First-principles data

InAuPt2 (space group P4/mmm) was studied in HSE06 hybrid DFT, where its lowest optical phonon frequency at Γ (imaginary shown as negative) equals 89.31 cm^-1.
Ti3Sn (space group Pm-3m) (-0.5% uniaxial strain along [111]) was studied in r2SCAN meta-GGA, where its lowest optical phonon frequency at Γ (imaginary shown as negative) equals 161.4 cm^-1.